WSiGe [P3$_{2}$12], -1.5% [0001] uniaxial strain
functional: r²SCAN+D3(BJ)-ATM
strain energy: 3.388 meV/atom
stress along the uniaxial loading direction (positive for tension): -5.227 GPa